Computed values

compound; space group; case; method; remark; result
tetragonal Os2Al3; I4/mmm; hop of a host Al atom into an adjacent Al vacancy, initial site Al 2a, final site Al 4e, jump distance 2.78 Å, jump vector [0, 0, 0.2] in crystal coordinates; r²SCAN + a wind-force scattering model; "this method missed its lab check; its sign is often wrong in transition metals"; electromigration wind-force coefficient K, Z*_wind × ρ, with j parallel to the jump vector (negative = force in the direction of electron flow) -118 μΩ cm
Co(CH3NC(CH3)NCH2)(ads) on CoAl(110) (Al/Co-terminated); -; -; rev-vdW-DF2; the program warned about an electronic state; "d_min(Co_ads-Co_surf) 2.20 angstrom; minimum bond length from adsorbed-species cobalt to surface aluminum 2.39 angstrom; minimum bond length from adsorbed-species carbon to surface cobalt 2.03 angstrom; minimum bond length from adsorbed-species carbon to surface aluminum 2.48 angstrom; minimum bond length from adsorbed-species hydrogen to surface cobalt 1.65 angstrom; minimum bond length from adsorbed-species nitrogen to surface aluminum 2.04 angstrom"
Pt_Mo–H_ad defect pair in a free-standing trigonal-prismatic (2H) MoS2 monolayer; -; -; HSE06; such sites, shapes and spins missed their lab check; "nearest-neighbour Pt–S distance in charge state +1 2.32 angstrom; QB(Pt) at q = +1 0.19 e; nearest-neighbour H–S distance in charge state +1 1.35 angstrom; height of hydrogen above the surface atomic plane of the 2D layer (charge state +1) 1.16 angstrom; QB(H) at q = +1 0.02 e; total magnetic moment (spin only) in charge state 0 1 μ_B"
Si(100)-(2×1) with one OH and one H coadsorbed on each dimer in a non-alternating arrangement along the row; -; "surface O atom (bonded to Si, and to Al of the adsorbate; level with the adsorbate-free surface's top heavy atom; one of 2 alike) beside the adsorbed product of the step O-H* + O-AlCl2* → (O)2AlCl* + HCl (earlier: AlCl3 monomer binds at O-H and loses Cl as HCl), areal coverage of 0.85 per square nanometer"; r²SCAN ΔSCF on r²SCAN+rVV10 geometries; "its lab check passed, but had no case like this; the product may have lower forms"; O 1s core-level binding energy (CLBE, from the surface's pre-adsorption vacuum level, aligned to one measured peak) 535.70 eV
rutile TiO2 supercell (16 formula units) with 1 N and 1 F substituting for O atoms; -; lowest arrangement found, stress-free, space group Fmm2, the ideal rutile cell's axes a ≤ b, single domain at 0 K and fixed strain; LDA; "the same calculation in r2SCAN+rVV10 missed its lab check; functionals disagree on how polar it is; the cell is polar, so this may be a frozen ferroelectric's response; undoped rutile TiO2 comes out much too soft"; "c-axis relative permittivity between −1 and +1 MV/cm 215; ΔPc at 1 MV/cm 18.93 μC/cm2; dielectric energy density at an applied field of 1 MV/cm in the c direction 8.37 J/cm³"
vapor-phase elimination of atomic Cl from BCl3(AsH3) to give BCl2(AsH3); -; -; PBE0-D3(BJ)//ωB97X-D3(BJ); not checked against measurements; bond strength (BDE, 0 K) 4.51 eV
fluorosilicate glass (SiOF) with 7% F (modelled as Si36F8O68); -; reaction Si-O + H2 → Si-H + H-O of one molecule with one Si-O bond, at one 1.62 Å bond picked as typical, with the attacked Si bonded to 4 O, and the leaving O to 2 Si at an angle of 142° to the bond; rev-vdW-DF2 on r²SCAN+rVV10 geometries; "the same calculation in r2SCAN+rVV10 missed its lab check on reaction energies; the glass is a bond-switching model"; reaction energy ΔE referenced to the isolated molecule and the bare glass, negative if favorable 1.17 eV
surface of dried amorphous SiO2, with exposed Si atoms under strain and 1.4 free OH per square nanometre; -; "surface Si atom (bonded to 3 O, and to F of the adsorbate; 1.5 Å below the adsorbate-free surface's top heavy atom) beside reacted XeF2 (split into FXe (on O) and F (on Si)), areal coverage of 0.69 per square nanometer"; r²SCAN+rVV10; "one small patch, and a learned potential made the glass; the surface is metastable, as it has a lower form; other products may be lower"; "minimum Si–O bond length 1.61 angstrom; maximum bond distance r_max(Si–O) 1.63 angstrom; length of the Si-F bond to the adsorbed species 1.58 angstrom"